DFT results

[HSE] polar orthorhombic HfO2 in Pca2_1, defect pair of a zirconium substitutional on hafnium and a magnesium substitutional on hafnium (Zr(Hf)–Mg(Hf)), energetically preferred configuration in each charge state (remark: its two charges lie on unlike sites or axes; not checked against measurements): transition level above the valence band top at a hydrostatic volume change of -1.5% (0/-2) = 1.388 eV, transition level above the valence band top at a hydrostatic volume change of +1.5% (0/-2) = 1.391 eV, transition level above the valence band top at -2% biaxial strain in the (001) plane (0/-2) = 1.413 eV, transition level above the valence band top at +2% biaxial strain in the (001) plane (0/-2) = 1.350 eV, transition level above the valence band top at -1% strain under uniaxial stress along [100] (0/-2) = 1.400 eV, transition level above the valence band top at +1% strain under uniaxial stress along [100] (0/-2) = 1.376 eV